{"compound": "wurtzite CdSe", "space_group": "P63mc", "system": "+1.6% biaxial strain in the (11-20) plane, other dimensions held", "measured": "unstrained CdSe (P63mc): band gap 1.73 eV (bulk)", "method": "mBJ", "calculated direct band gap [eV]": 1.859}
{"compound": "AgCd2InS4", "space_group": "I-42m", "system": "-3% isotropic strain within the (001) plane", "method": "HSE06", "V/N [Å³/atom]": 24.7}
{"compound": "VRh3", "space_group": "Pm-3m", "method": "PBEsol", "lowest ω_opt(Γ) (< 0 if imaginary) [cm⁻¹]": 134.2}
{"compound": "CaMgTe2", "space_group": "R-3m", "method": "PBEsol", "lowest ω_opt(Γ) (< 0 if imaginary) [cm⁻¹]": 81.17, "average electronic part of the relative permittivity": 7.674, "orientationally averaged refractive index in the long-wavelength limit": 2.770, "birefringence Δn (n_e − n_o)": 0.013}
{"compound": "InAl3As2SbP", "space_group": "Pm", "method": "PBEsol", "incompressibility [GPa]": 64}
{"compound": "Hg3Bi2I2", "space_group": "P-1", "method": "r2SCAN+D3(BJ)", "V/N [Å³/atom]": 38.0}
{"compound": "In2C3N6", "space_group": "C2/m", "system": "-1.5% strain applied along the [100] axis", "method": "r2SCAN", "energy relative to the unstrained structure [meV atom⁻¹]": 0.593, "axial stress under uniaxial loading (tensile positive) [GPa]": -1.076}
{"compound": "TiNbWRu", "space_group": "Pmmm", "method": "AM05", "V/N [Å³/atom]": 15.3}
{"compound": "Mg3Zr2", "space_group": "R-3m", "system": "+3% biaxial strain in the (0001) plane, other dimensions held", "method": "EAM (force field)", "lowest ω_opt(Γ) (< 0 if imaginary) [cm⁻¹]": 59.89}
{"compound": "Pb4CdSTe4", "space_group": "R-3m", "method": "r2SCAN", "V/N [Å³/atom]": 31.7}
{"compound": "IrCu8", "space_group": "I4/mmm", "system": "-0.75% strain applied along the [110] axis", "method": "r2SCAN", "a [Å]": 7.614, "lattice constant c [Å]": 3.666, "density [g cm⁻³]": 10.95, "⟨d_NN⟩ [Å]": 2.511, "min. Ir–1NN distance [Å]": 2.561, "largest Ir–ligand distance in the first coordination shell [Å]": 2.591}
{"compound": "MgCd2ZnSe4", "space_group": "Pm", "system": "external pressure of 2 GPa", "method": "r2SCAN+D3(BJ)", "calculated energy band gap [eV]": 1.71}